DFT results

[ωB97X-D3(BJ)] gaseous BaMe2, name: dimethylbarium: Hirshfeld partial charge on barium = 0.94 e, charge per CH3 ligand (Hirshfeld) = -0.47 e
[ωB97X-D3(BJ)] gaseous BaI2, name: barium diiodide: Hirshfeld partial charge on barium = 0.85 e, charge on each iodine atom by Hirshfeld partitioning = -0.43 e
[ωB97X-D3(BJ)] gaseous BaS⁺, doublet, cation of: barium monosulfide: Hirshfeld partial charge on barium = 1.29 e, Hirshfeld partial charge on sulfur = -0.29 e, integrated spin density on the Ba atom (Hirshfeld partitioning) = 0.09, integrated spin density on the S atom (Hirshfeld partitioning) = 0.92
[ωB97X-D3(BJ)] gaseous BaCl2⁺, doublet, cation of: barium dichloride: Hirshfeld partial charge on barium = 1.24 e, charge on each chlorine atom by Hirshfeld partitioning = -0.12 e, integrated spin density on the Ba atom (Hirshfeld partitioning) = 0.01, Hirshfeld spin population on each Cl atom = 0.50
[ωB97X-D3(BJ)] gaseous BaH⁻, singlet, anion of: barium monohydride: Hirshfeld partial charge on barium = -0.59 e, Hirshfeld partial charge on hydrogen = -0.41 e
[ωB97X-D3(BJ)] gaseous Ba(OH)2⁻, doublet, anion of: dihydroxobarium: Hirshfeld partial charge on barium = 0.01 e, Hirshfeld partial charge of each hydroxide ligand = -0.50 e, integrated spin density on the Ba atom (Hirshfeld partitioning) = 0.98, net Hirshfeld spin on each coordinated OH group = 0.01